Simulation summary

Compound, Space group, Case, Method, Result
orthorhombic Ba2Pd3(0 1 0), Cmce, -, r2SCAN, adsorption energy of H by r2SCAN -0.55 eV; adsorption energy of O by r2SCAN -1.73 eV; adsorption energy of H less that of O by r2SCAN 1.18 eV
monoclinic HfNi3Ge2(1 0 0), C2/m, -, r2SCAN, adsorption energy of H by r2SCAN -0.91 eV; adsorption energy of S by r2SCAN -2.78 eV; adsorption energy of H less that of S by r2SCAN 1.86 eV
tetragonal Sc2FeAl4Si2(0 0 1), I4/mmm, -, r2SCAN, adsorption energy of H by r2SCAN 0.378 eV; adsorption energy of CO by r2SCAN -0.79 eV; adsorption energy of H less that of CO by r2SCAN 1.16 eV
Pt2Bi3Se, P-3m1, (0001) surface, r2SCAN, adsorption energy of H by r2SCAN 0.52 eV; adsorption energy of O by r2SCAN 1.44 eV; adsorption energy of H less that of O by r2SCAN -0.91 eV
L21 YAg2In(1 1 0), -, -, r2SCAN, adsorption energy of H by r2SCAN -0.774 eV; adsorption energy of CO by r2SCAN -1.75 eV; adsorption energy of H less that of CO by r2SCAN 0.98 eV
monoclinic U2Au3Ga(1 1 -3), C2/c, -, r2SCAN, adsorption energy of H by r2SCAN -0.389 eV; adsorption energy of CO by r2SCAN -1.45 eV; adsorption energy of H less that of CO by r2SCAN 1.06 eV
hexagonal HfB2(10-11), -, -, r2SCAN, adsorption energy of H by r2SCAN -1.00 eV; adsorption energy of Cl by r2SCAN -1.98 eV; adsorption energy of H less that of Cl by r2SCAN 0.98 eV
Zn2Ni9O13, C2/m, (001) surface, r2SCAN, adsorption energy of H by r2SCAN -1.95 eV; adsorption energy of S by r2SCAN -0.11 eV; adsorption energy of H less that of S by r2SCAN -1.84 eV
tetragonal CaIrGe3(1 0 0), I4mm, -, r2SCAN, adsorption energy of H by r2SCAN -0.47 eV
D019 Ti3Ga(0001), -, -, r2SCAN, adsorption energy of H by r2SCAN -1.43 eV; adsorption energy of S by r2SCAN -3.57 eV; adsorption energy of H less that of S by r2SCAN 2.14 eV
Ti2AlN MAX phase(10-10), -, -, r2SCAN, adsorption energy of H by r2SCAN -0.88 eV; adsorption energy of OH by r2SCAN -2.082 eV; adsorption energy of H less that of OH by r2SCAN 1.20 eV
cubic Mn(1 1 0), I-43m, -, r2SCAN, adsorption energy of H by r2SCAN -0.79 eV; adsorption energy of Cl by r2SCAN -1.94 eV; adsorption energy of H less that of Cl by r2SCAN 1.15 eV
monoclinic CoRu3Ga(1 0 0), Cm, -, r2SCAN, adsorption energy of H by r2SCAN -0.44 eV; adsorption energy of N by r2SCAN -0.84 eV; adsorption energy of H less that of N by r2SCAN 0.399 eV
L10 MnGa(1 0 1), P4/mmm, -, r2SCAN, adsorption energy of H by r2SCAN -0.19 eV; adsorption energy of N by r2SCAN 0.21 eV; adsorption energy of H less that of N by r2SCAN -0.40 eV
Fe5Al6, Immm, (123) surface, r2SCAN, adsorption energy of H by r2SCAN -0.52 eV; adsorption energy of N by r2SCAN -1.06 eV; adsorption energy of H less that of N by r2SCAN 0.541 eV
monoclinic Fe3CoAl(2 0 -1), Cm, -, r2SCAN, adsorption energy of H by r2SCAN -0.85 eV; adsorption energy of N by r2SCAN -1.07 eV; adsorption energy of H less that of N by r2SCAN 0.224 eV
HfNb2C3, Immm, slab: large, r2SCAN, adsorption energy of H by r2SCAN 0.189 eV
ε-Ti2N(1 1 0), P42/mnm, -, r2SCAN, adsorption energy of H by r2SCAN -1.30 eV
rhombohedral Pd3Se2(10-11), R32, -, r2SCAN, adsorption energy of H by r2SCAN 0.21 eV; adsorption energy of S by r2SCAN 0.05 eV; adsorption energy of H less that of S by r2SCAN 0.16 eV
orthorhombic MnFeGa(2 1 0), Pnma, -, r2SCAN, adsorption energy of H by r2SCAN -0.713 eV
tetragonal Cr4Al(0 0 1), I4/mmm, slab: large, r2SCAN, adsorption energy of H by r2SCAN -0.60 eV; adsorption energy of OH by r2SCAN -1.347 eV; adsorption energy of H less that of OH by r2SCAN 0.75 eV
monoclinic Mn3Cu(1 0 0), C2/m, slab: large, r2SCAN, adsorption energy of H by r2SCAN -0.713 eV; adsorption energy of CO by r2SCAN -1.72 eV; adsorption energy of H less that of CO by r2SCAN 1.01 eV
orthorhombic Ru2Si(2 1 0), Pnma, -, r2SCAN, adsorption energy of H by r2SCAN -0.72 eV
orthorhombic Ru4Si3(0 1 7), Pnma, -, r2SCAN, adsorption energy of H by r2SCAN -0.709 eV
tetragonal AgAu8(3 0 1), I4/mmm, -, r2SCAN, adsorption energy of H by r2SCAN 0.01 eV; adsorption energy of OOH by r2SCAN 4.242 eV; adsorption energy of H less that of OOH by r2SCAN -4.23 eV
Hf4Se, I-42d, (101) surface, r2SCAN, adsorption energy of H by r2SCAN -1.27 eV
CoPt5, Cmmm, "(131) surface, slab: large", r2SCAN, adsorption energy of H by r2SCAN -0.57 eV; adsorption energy of CO by r2SCAN -1.868 eV; adsorption energy of H less that of CO by r2SCAN 1.30 eV
hexagonal HoRh3B2(11-21), P6/mmm, -, r2SCAN, adsorption energy of H by r2SCAN -0.89 eV; adsorption energy of S by r2SCAN -2.276 eV; adsorption energy of H less that of S by r2SCAN 1.39 eV
tetragonal Zr4RhCd(0 0 1), P4/mmm, -, r2SCAN, adsorption energy of H by r2SCAN -0.888 eV
monoclinic Hf4BN2(0 0 1), C2/m, slab: large, r2SCAN, adsorption energy of H by r2SCAN -1.48 eV; adsorption energy of S by r2SCAN -4.37 eV; adsorption energy of H less that of S by r2SCAN 2.89 eV
orthorhombic HfZr2O, Pnna, -, r2SCAN, adsorption energy of H by r2SCAN -1.33 eV
rhombohedral TiNbC2(10-14), R-3m, -, r2SCAN, adsorption energy of H by r2SCAN 0.04 eV; adsorption energy of OH by r2SCAN -0.24 eV; adsorption energy of H less that of OH by r2SCAN 0.28 eV